Computed values

We ran PBEsol on a L12 GaFe3(111) slab in Pm-3m (8.3 Å film) and found that its surface energy is 2.18 J m-2.

When a ZnCdSSe(11-20) slab in R3m (8.2 Å film) is calculated with PBEsol+D3(BJ) (remark: doubtful: it includes the strain energy of another functional's geometry), the surface energy is 0.50 J m-2.

When a Hf2AgN3(11-20) slab in R-3m (8.2 Å film) is calculated with PET-OMAD-S (machine-learned potential), the surface energy is 2.00 J m-2.

When a BaCP2(10-10) slab in R-3m (4.5 Å film) is calculated with MACE-MPA-0 (machine-learned potential), the surface energy is 0.22 J m-2.